First-principles data

PBEsol on HSE06 geometries predicts that an N vacancy (charge -1; 3.3 Å into the Al0.25Ga0.75N from the interface at the N face (000-1) of Al0.25Ga0.75N; nearest its centre are Ga at 1.8 Å, Ga at 1.9 Å and Ga at 1.9 Å) in a stack of Si3N4 on polar-face Al0.25Ga0.75N (remark: atoms' shifts narrowly missed their lab check; one small model of the interface) has a defect-induced initial-state N 1s binding-energy shift for one atom 3.1 Å from the defect center (lower-valued of 2 site types at that distance) of -0.35 eV, an average initial-state N 1s BE shift due to the defect for the 2 atoms in the higher-valued of 2 groups 3.1 Å from its center of -0.16 eV, a defect-induced N 1s BE shift without final-state effects (one atom 3.2 Å from the defect center, 3rd highest signed value of the 3 site types there) of -0.43 eV, an initial-state defect-induced N 1s BE shift (mean of 2 atoms, 3.2 Å from the defect's centre, 2nd highest of 3 sorts there) of -0.29 eV, a defect-induced ΔE_B(N 1s) (initial state, one atom 3.2 Å from the defect center, highest of 3 distinct values there) of -0.15 eV and a mean initial-state N 1s core-electron binding energy shift (ΔCEBE) induced by the defect on 2 atoms lying 3.3 Å from its centre, the lower in value of 2 classes at that radius of -0.77 eV.